Gd3Co2Zn (P4/mmm), lattice fixed to that of Lu3Co2Zn | HSE | computed Eg 0.00 eV
Pb7HgSe7Te (P3m1) | r²SCAN | atomic volume 36.2 A^3/atom
Ti4IrNi3 (R-3m) | SOGGA | density of states N(E) averaged over approximately EF ± 0.2 eV 1.209 states/eV per atom
Ru3Co2Al5 (R-3m), at a pressure of 12 GPa | LAK | atomic volume 12.2 A^3/atom